Calculated properties

## amorphous InGaZnO4 of low density (5.24 g/cm³), O atom (bonded to 2 Ga and 1 Zn; 3.78 Å from the defect) at interstitial H (charge +1; as a hydroxyl; nearest metals In at 2.6 Å, In at 2.7 Å, Ga at 3.0 Å, Ga at 3.1 Å and Zn at 3.1 Å)
HSE06 on r2SCAN geometries results
remark: such values missed their lab check; a learned potential made the glass
C_Q (e²qQ/h) of ¹⁷O: 5.48 MHz